Computed values

| crystal | symmetry | system | functional | remark | Nb-N bond length (most elongated bond of this type) under a tensile strain of 8.1% [Å] | Nb-N bond length (most elongated bond of this type) under a tensile strain of 8.8% [Å] | Nb-N bond length (most elongated bond of this type) under a tensile strain of 10% [Å] |
|---|---|---|---|---|---|---|---|
| NbN (niobium nitride) | Fm-3m | under [221] uniaxial tensile stress | DFT-r2SCAN | in r2SCAN the structure is unstable, or nearly so, even before it's strained | 2.238 | 2.241 | 2.249 |